Li₃Lu(BO₃)₂ in P2₁/c, monoclinic
functional: r²SCAN
number of electrons in occupied 5d states per Lu atom: 1.2
barycentre of the filled part of the Lu 5d band referenced to the valence band edge Ev: -3.33 eV
number of electrons in occupied 4f states per Lu atom: 14
barycentre of the filled part of the Lu 4f band referenced to the valence band edge Ev: -1.66 eV
number of electrons in occupied 2p states per B atom: 1.0
barycentre of the filled part of the B 2p band referenced to the valence band edge Ev: -4.36 eV

NaTlCrO4 in P21/m
functional: r²SCAN
number of electrons in occupied 6s states per Tl atom: 1.8
barycentre of the filled part of the Tl 6s band referenced to the valence band edge Ev: -2.20 eV
number of electrons in occupied 6p states per Tl atom: 0.5
barycentre of the filled part of the Tl 6p band referenced to the valence band edge Ev: -2.63 eV
number of electrons in occupied 3d states per Cr atom: 3.9
barycentre of the filled part of the Cr 3d band referenced to the valence band edge Ev: -3.62 eV